* InGaZnO4 (amorphous, low density, 4.75 g/cm³), O atom (bonded to 2 In and 1 Ga; 3.50 Å from the defect) at an O vacancy (charge 0; the missing O was bonded to 3 In; nearest metals In at 1.9 Å, In at 2.0 Å, In at 3.0 Å, Zn at 3.3 Å and In at 3.6 Å): HSE06 on r2SCAN geometries (remark: such values missed their lab check; a learned potential made the glass) quadrupole coupling C_Q of ¹⁷O 4.77 MHz